Formula & Space group & Functional & Shear modulus [GPa] & Young's modulus [GPa] \\
\hline
orthorhombic CaGe$_{2}$S$_{5}$ & Cmce & DFT-r2SCAN & 14 & 36 \\
orthorhombic LiIr$_{2}$Sn$_{2}$Ge$_{2}$ & Cmce & DFT-r2SCAN & 44 & 120 \\